Ag2Pb2Te2S (R-3m) by HSE → calculated energy gap 1.0 eV
CaZr$_2$MoIn$_2$ (P4/mmm), spin-orbit: if heavy by anisotropic Eliashberg theory in r²SCAN → anisotropic Migdal–Eliashberg critical temperature T$_c$ (r²SCAN, SOC-corrected where applicable) 1.6 K
BaBi$_3$ (Pm$\bar{3}$m) by r²SCAN+rVV10 → modulus of rigidity (G) 18 GPa, elastic modulus 48 GPa
UNi$_2$Si$_2$ (I4/mmm) by r²SCAN → modulus of rigidity (G) 76 GPa, elastic modulus 194 GPa
ThIr2CdBi2 (P-4m2) by r²SCAN+rVV10 → magnetic moment per atom 0.0 μB per atom
scandium aluminate (R3c) by r²SCAN → calculated density 4.08 g cm⁻³, energy above the convex hull of competing phases 55 meV/atom, cohesive energy 6.76 eV/atom [lab value: ScAlO3 (perovskite, Pnma): density 4.28 g/cm³]
IrSn (P-62m) by r²SCAN → energy above the convex hull of competing phases 16 meV/atom
Ti$_4$VB$_2$S$_2$ (Cmce) by GGA-PBEsol → modulus of rigidity (G) 99 GPa, elastic modulus 251 GPa
Sr$_4$Ta$_3$VO$_{12}$ (C2/m) by r²SCAN → spectral bandwidth of optical hyperbolicity 0.32 eV, C* (CIE L*C*h) 26, L* colour parameter 37, a* (redness/greenness) 17, b* value 19, minimum plasma energy over polarizations 1.05 eV
bismuth oxytelluride (P$\bar{3}$m1) by r²SCAN → modulus of rigidity (G) 38 GPa, elastic modulus 100 GPa
Li2TiO2 (P31m) by r²SCAN → V/N 9 Å³/atom
CsTi$_6$Ge$_4$Si$_2$Te$_6$ (Fmmm) by r²SCAN → magnetic moment per atom 0.0 μB per atom